Simulation summary

PBEsol gives a (100)-oriented surface of BiSbSe₃ (Pnma, No. 62) (17.4 Å film) a surface energy of 0.13 J/m2.

PBE+D3(BJ) gives v(Br)⁰ in SiS2-type BeBr₂ (30-atom cell, Be-rich) a formation energy of 2.15 eV.

r2SCAN+D3(BJ) gives a (010)-oriented surface of Al₅PAs₃Sb (Cm, No. 8) (8.1 Å film) an ionization energy of 5.59 eV.

PBE+U gives a (001)-oriented surface of ordered Zr₀.₅Ti₀.₅O₂ (P2/c, No. 13) (12.7 Å film) a surface energy of 1.07 J/m2.

SevenNet-0 (machine-learned potential) predicts that a neutral Ga-on-In antisite in In2GaAlO6 (P-6m2) (30-atom cell, from the pure elements) has a formation energy of -0.40 eV.

mBJ gives TlGaPAs (R3m) a computed widest gap near the Fermi level of 0.411 eV and a computed gap between filled and empty levels of 0.411 eV.

PBEsol predicts that a sheet of Ga3Te2Se has a lattice constant a of 3.970 Å, a lattice constant b of 22.97 Å, a mean distance to the nearest neighbour of 2.503 Å, a height between the outermost atoms of 5.506 Å and a mean distance from Se to its 3 nearest neighbours of 2.498 Å.

PBEsol predicts that the (110) surface of Ta (Im-3m) (11.6 Å film) has a surface energy of 2.60 J/m2. Measurements on Ta (bcc, Im-3m) find a mean surface energy of 2.8 J/m².

PBEsol gives the (11-20) surface of Ba2CaF6 (P-3m1) (6.3 Å film) a computed band gap of 5.44 eV.

vdW-DF predicts that a (001)-oriented surface of C49 HfGe₂ (7.5 Å film) (remark: doubtful: it includes the strain energy of another functional's geometry) has a surface energy of 0.89 J/m2.

GFN1-xTB (tight binding) predicts that ordered Sn₀.₅Ge₀.₅ (R3m, No. 160) has a volume of 28.7 Å³/atom.

PBE+D3(BJ) gives Zr(Ti)⁰ in ordered Zr₀.₅Ti₀.₅Se₂ (P2/m, No. 10) (24-atom cell, from the pure elements) a formation energy of -0.67 eV.